Calculated properties

r2SCAN+rVV10 gives the band of the C-C stretch of CH bonded to two C and Hf (the lower in wavenumber of 2 such; 2 modes per cell) at the reacting site before the step O-Hf(C5H5)2Cl* + H2O → O-Hf(C5H5)2(OH)* + HCl (earlier: HfCp2Cl2 binds at O-H and loses Cl as HCl) on (101)-oriented alpha-cristobalite SiO2 with 4.9 Q3 Si-OH surface sites per nm² (1.6 nm² supercell) (remark: such values missed their lab check in r2SCAN+rVV10) a harmonic wavenumber (intensity-weighted mean) of 1154 cm-1 and a harmonic wavenumber with D in place of H of 1094 cm-1.